{"formula": "(001) face of silicon (2×1 structure, rest of the surface covered with H)", "case": "band of the umbrella of SiH3 bonded to Si (mixed with the umbrella of SiH3 bonded to Ge; one mode per cell) at the reacting site after the step Si2H6(g) → SiH3* + SiH3* (at the two atoms of one dimer (bare Si and bare Ge)), in-plane cell area of 2.4 nm²", "xc": "DFT-PBEsol", "remark": "not checked against measurements; the product may have lower forms; rough, from few k-points", "infrared intensity (per cell, summed over both in-plane directions) [km/mol]": 33}
{"formula": "amorphous SiO₂ surface with 4.1 OH groups per nm²", "case": "band of the symmetric C-H stretch of CH2 bonded to C and Si (mixed with the symmetric C-H stretch of CH2 bonded to two C; one mode per cell) at the reacting site after the step O-H* + Si(nPr)Cl3 → O-Si(nPr)Cl2* + HCl, in-plane cell area of 1.5 nm²", "xc": "DFT-PBEsol", "remark": "not checked against measurements; one small patch, and a learned potential made the glass; the product may have lower forms", "infrared intensity (per cell, field normal to the surface) [km/mol]": 0.3}